tetragonal AgZr$_2$Al [P4/mmm] by BEEF-vdW -> E$_f$ -0.26 eV per atom
monoclinic Sc$_2$AlGaN$_4$ [C2/m] by LDA (VWN) -> computed E$_g$ 1.01 eV
orthorhombic TaNb$_2$ [Cmmm] by HSE06 hybrid DFT (remark: without LO-TO splitting) -> highest phonon wavenumber at q = 0 (without LO–TO splitting) 209 cm-1
rhombohedral Ga$_4$Al$_3$As$_7$ [R3m] by PET-OMAD-S (machine-learned potential) (remark: without LO-TO splitting) -> highest phonon wavenumber at q = 0 (without LO–TO splitting) 370 cm-1
Ba4AsBr4Cl [#71] by r2SCAN meta-GGA -> average volume per atom 39.5 Å3/atom
cubic NiCuTe [F$\bar{4}$3m], -1% biaxial strain in the (001) plane by rMS-RPBEl -> computed E$_g$ 0.00 eV
magnesite (MgCO$_3$) [R$\bar{3}$c], -1.5% biaxial strain in the (0001) plane by HSE06@PBE -> computed E$_g$ 7.14 eV
LuZrZnCd [I4/mmm] by HSE06 hybrid DFT -> lowest ω$_{opt}$(Γ) (< 0 if imaginary) 78.98 cm-1
orthorhombic InB$_3$Sb$_2$As$_2$ [Amm2] by MACE-MPA-0 (machine-learned potential) -> average volume per atom 19.5 Å3/atom
hexagonal AlSb [P6$_3$/mmc] by DFT-LDA -> density of states N(E) averaged over approximately E$_F$ ± 0.2 eV 0.369 states/eV per atom, mean carrier speed at the Fermi energy 7.726 10⁵ m/s
orthorhombic Zr$_3$MoPt$_2$Si$_3$ [Amm2] by HSEsol -> density of states N(E) averaged over approximately E$_F$ ± 0.2 eV 0.113 states/eV per atom
CdI2-type GeI2 [P-3m1], +1.5% biaxial strain in the (0001) plane, other dimensions held by DFT-LDA (remark: without LO-TO splitting) -> highest phonon wavenumber at q = 0 (without LO–TO splitting) 174 cm-1
LiReCl6 [C2/m] by HSE06 hybrid DFT -> maximum atom-resolved spin moment 1.423 μ_B
Ba2CuZnO4 [P4/mmm] by r2SCAN meta-GGA -> lowest ω$_{opt}$(Γ) (< 0 if imaginary) 71.37 cm-1
monoclinic Cu$_2$CdSnSSe$_3$ [Cm], +2% uniaxial strain along [010] by DFT (PBEsol) -> lowest ω$_{opt}$(Γ) (< 0 if imaginary) 48.59 cm-1
Hf2PdCu2 [I4/mmm] by r2SCAN meta-GGA -> density of states N(E) averaged over approximately E$_F$ ± 0.2 eV 0.863 states/eV per atom, isotropic shear modulus μ (Hill approximation) 26.57 GPa, modulus of elasticity (Hill average) 75.30 GPa, elastic modulus C$_{11}$ 156.5 GPa, elastic modulus C$_{12}$ 142.4 GPa, elastic modulus C$_{13}$ 147.9 GPa